With RPBE, we obtain for B diffusion along the Σ5 (310)[001] symmetric tilt grain boundary in bcc W (remark: the same calculation in r2SCAN missed its lab check) an energy of the substitutional B above the most stable state of B there of 2.66 eV and an energy of the interstitial B above the most stable state of B there of 0.00 eV.